monolayer α-In2Se3-type AlGaSe3 whose planes run Se, Al, Se, Ga, Se from the bottom, the polar form is the one with its fourfold metal below, uniform polarization reversal at fixed lattice, at the transition state
functional: r2SCAN+rVV10
remark: not checked against measurements
shortest Al–Se bond length for 4-coordinate Al: 2.29 Å
maximum Al-Se distance for Al with 4 neighbors: 2.45 Å
shortest Ga–Se bond length for 6-coordinate Ga: 2.44 Å
maximum Ga-Se distance for Ga with 6 neighbors: 3.05 Å